{"formula": "(101̄0) Ti₁₀Sn₇ surface", "sg": "P3̄1m", "case": "14.1 Å film", "xc": "HSE06 hybrid DFT", "workfunction [eV]": 4.49}
{"formula": "Ti₃In", "sg": "P4/mmm", "xc": "SG4", "density of states within about 0.4 eV of the Fermi energy [states/eV per atom]": 1.525}
{"formula": "(100) Cr₃Al₄ surface", "sg": "I4/mmm", "case": "7.5 Å film", "xc": "MVS", "remark": "doubtful", "density of states within about 0.2 eV of the Fermi energy [states/eV per atom]": 0.400, "DOS spin polarization near E_F [%]": -17.23, "largest atomic spin magnetic moment [Bohr magnetons]": 3.901}
{"formula": "Fe4PtNi", "case": "(110) film, about 8 Å thick (on the ordered crystal's own axes), with Ru for the outermost Fe", "xc": "HSE06 hybrid DFT", "density of states within about 0.2 eV of the Fermi energy [states/eV per atom]": 0.412, "DOS spin polarization near E_F [%]": -7.12, "largest atomic spin magnetic moment [Bohr magnetons]": 3.362}
{"formula": "Ir2PdSn4", "sg": "R-3m", "case": "(10-11) surface, 10.8 Å film", "xc": "r2SCAN+D3(BJ)-ATM", "density of states within about 0.2 eV of the Fermi energy [states/eV per atom]": 0.537}
{"formula": "ZnSiO3", "sg": "Ibam", "case": "Bi substituting for Si, 1 in 8", "xc": "DFT (PBEsol)", "total spin moment per cell [Bohr magnetons]": 1, "largest atomic spin magnetic moment [Bohr magnetons]": 0.199}
{"formula": "Nb₇Ir₆", "sg": "R3̄m", "xc": "DFT-LDA", "density of states within about 0.4 eV of the Fermi energy [states/eV per atom]": 0.867}
{"formula": "VPd8", "sg": "I4/mmm", "xc": "r2SCAN meta-GGA", "density of states within about 0.4 eV of the Fermi energy [states/eV per atom]": 0.997}
{"formula": "ordered Zr₁.₅Ti₀.₅Ni₂InSb", "sg": "C2", "xc": "r2SCAN meta-GGA", "atomic volume [Å³ per atom]": 18.6}
{"formula": "WRh₂Co", "case": "(100)-cut slab, about 8 Å thick ({0001} on the underlying hexagonal axes), with Cu for the outermost Co", "xc": "DFT (PBEsol)", "calculated energy band gap [eV]": 0.00}
{"formula": "Sc6MoAs2", "sg": "P-62m", "case": "Lu substituting for Sc (12-fold site), 1 in 18", "xc": "SevenNet-l3i5 (machine-learned potential)", "substitution energy E_sub [eV]": 0.29}
{"formula": "Rb₂LiSb", "sg": "Cmcm", "xc": "PET-MAD-S 1.6+D3(BJ) (machine-learned potential)", "enthalpy of formation [eV atom⁻¹]": -0.59}
{"formula": "BaLaSiGe", "sg": "Cmc2₁", "xc": "r2SCAN meta-GGA", "atomic volume [Å³ per atom]": 29.7}
{"formula": "(010) SrCrMn₂F₈ surface", "sg": "Cmmm", "case": "11.1 Å film", "xc": "SevenNet-l3i5 (machine-learned potential)", "remark": "not the ground state", "specific surface energy [J/m2]": 0.35}
{"formula": "SrZn₂", "sg": "P6/mmm", "case": "Ga on the Zn site (Ga_Zn), 1 in 24", "xc": "DFT (PBEsol)", "density of states within about 0.4 eV of the Fermi energy [states/eV per atom]": 0.689}
{"formula": "Ti₈N₄O", "sg": "P4̄m2", "case": "C on the N site (C_N) (site 2 of 3), 1 in 8", "xc": "HSE06 hybrid DFT", "density of states within about 0.4 eV of the Fermi energy [states/eV per atom]": 0.415}
{"formula": "CaLaCo4P4", "sg": "P4/mmm", "xc": "PBEsol+DMFT", "maximum long-time d-shell magnetic moment in the paramagnetic phase [Bohr magnetons]": 0.340, "largest equal-time local magnetic moment of any d shell [Bohr magnetons]": 1.397}
{"formula": "Ti₄N", "sg": "Pm3̄m", "case": "neutral native Ti interstitial (Tiᵢ), 35-atom cell, N-rich", "xc": "r2SCAN meta-GGA", "E_form [eV]": 4.76}
{"formula": "TaMoS2Te2", "sg": "Pm", "case": "sheet, 2 layers", "xc": "HSE06 hybrid DFT", "density of states within about 0.2 eV of the Fermi energy [states/eV per atom]": 0.384}
{"formula": "(101) CaPd₂Au₄ surface", "sg": "I4/mmm", "case": "12.7 Å film", "xc": "r2SCAN+SOC", "calculated energy band gap [eV]": 0.00}
{"formula": "Cs4AgAuBi2", "sg": "C2/m", "xc": "HSE06 hybrid DFT", "calculated energy band gap [eV]": 1.36}
{"formula": "(100) orthorhombic YFeO₃ surface", "case": "5.5 Å film", "xc": "HSE06 hybrid DFT", "remark": "doubtful: the run may have ended in a false, metastable or unconverged electronic or spin state", "largest atomic spin magnetic moment [Bohr magnetons]": 2.569}
{"formula": "BaCa3Se4", "sg": "P4/mmm", "case": "(110) surface, 9.2 Å film", "xc": "HSEsol", "ionisation energy [eV]": 4.97}
{"formula": "ordered Ga₁.₅Al₁.₅N₂As", "sg": "P3m1", "case": "neutral N monovacancy (V_N) (site 4 of 4), 36-atom cell, from the pure elements", "xc": "DFT-LDA", "remark": "doubtful: it includes the strain energy of another functional's geometry", "E_form [eV]": 2.95}
{"formula": "(100) Mn₃Pd₇ surface", "sg": "C2/m", "case": "20.3 Å film", "xc": "HSE06 hybrid DFT", "remark": "not the ground state; doubtful: it includes the strain energy of another functional's geometry", "specific surface energy [J/m2]": 1.47}
{"formula": "Zr6CoGa2", "sg": "P-62m", "case": "Ta substituting for Zr (14-fold site), 5.56% Ta", "xc": "DFT (PBEsol)", "density of states within about 0.4 eV of the Fermi energy [states/eV per atom]": 1.014}
{"formula": "(010) K₂CdO₂ surface", "sg": "Pbcn", "case": "12.3 Å film", "xc": "DFT-LDA", "electron affinity (EA) [eV]": 2.21}
{"formula": "Ti₂Sn", "sg": "P6₃/mmc", "xc": "mTASK", "remark": "doubtful: the average over energy may be far from the value at the Fermi level itself, and can even change the other way", "density of states within about 0.4 eV of the Fermi energy [states/eV per atom]": 0.589}
{"formula": "WSSe", "sg": "Pnnm", "case": "sheet, 1 layer", "xc": "r2SCAN+D3(BJ)", "ionisation energy [eV]": 5.55}
{"formula": "(110) Ca₄Mg surface", "sg": "P4̄2₁c", "case": "14.9 Å film", "xc": "HSE06 hybrid DFT", "density of states within about 0.2 eV of the Fermi energy [states/eV per atom]": 0.973}
{"formula": "Hf₃Te₂", "sg": "I4/mmm", "case": "Rh on the Hf site (Rh_Hf) (10-fold site), 1 in 15", "xc": "BEEF-vdW", "density of states within about 0.4 eV of the Fermi energy [states/eV per atom]": 0.611}
{"formula": "Hf₆C₅", "sg": "R3̄m", "case": "neutral Hf monovacancy (V_Hf) (site 2 of 3), 33-atom cell, C-rich", "xc": "DFT (PBEsol)", "E_form [eV]": 2.71}